Crystal	System	Functional	Remark	Core-level Ni 2p3/2 binding-energy shift (relative to the substrate's own line) [eV]
bare Ni(111) slab	surface Ni atom (bonded to 9 Ni, and to O and C of the adsorbate; 0.1 Å above the adsorbate-free surface's top heavy atom) beside the adsorbed product of the step CoCp(CO)2 → Co(C5H5)(CO)* + CO*, θ = 1.20 nm⁻²	PBEsol ΔSCF on r2SCAN+rVV10 geometries	its lab check passed, but had no case like this; the product may have lower forms; about the mean of a spin-split line	-0.12